Computed values

When H_i at the SiO₂/Al₀.₂₅Ga₀.₇₅N interface for both polarities of Al₀.₂₅Ga₀.₇₅N (3.6 Å into the amorphous SiO2 from interface 1, the metal face, (0001), of Al0.25Ga0.75N against SiO2, bonded to 1 O at charge +1, bonded to 1 Si at charge -1) is calculated with hybrid DFT (HSE06) (remark: one site in one model; one charge is only metastable; the defect moves or rebonds away from this site; not converged with the cell's size; its depth differs with its charge; this method missed its lab check), the Et − Ev (+1/0), Al₀.₂₅Ga₀.₇₅N is 4.50 eV, the conduction band minimum of Al₀.₂₅Ga₀.₇₅N minus the (+1/0) charge transition level is -0.78 eV, the thermodynamic charge-state transition energy (+1/0) measured from the valence band top of amorphous SiO₂ is 5.51 eV and the trap depth below the conduction band of amorphous SiO₂, +1/0 transition is 1.96 eV. When Bi migration by the vacancy mechanism in Ta2C in P-3m1 (on Ta's site, paired with a vacancy of Ta) is calculated with DFT (r2SCAN) (remark: not checked against measurements), the binding energy of the solute–vacancy pair (positive values mean binding) is 2.88 eV.